Task: estimate the HSE result for a complex of hydrogen at an interstitial site and an oxygen substitutional on nitrogen in c-BN (q = +1, S = 1/2, approximately C_3v symmetry) (remark: this charge is never the stable one).
Answer: total spin population on the B atoms 0.34 electrons, total spin population on the H atoms 0.29 electrons, total spin population on the N atoms 0.14 electrons and total spin population on the O atoms 0.23 electrons